DFT results

Within DFT-PBEsol, the (001) surface of AgCu in Cmmm (4.1 Å film) (remark: doubtful) is found to have an electron work function of 4.41 eV.

Within DFT-PBEsol, a slab model of the (010) surface of BeHg4Te5 (about 9 Å thick (on the ordered crystal's own axes), with Se for the outermost Te) is found to have an average distance from each atom to its closest neighbor of 2.532 Å, a thickness between the outermost atoms of 6.804 Å and a minimum distance d_min from a substitution site to any atom in the rest of the slab of 2.185 Å.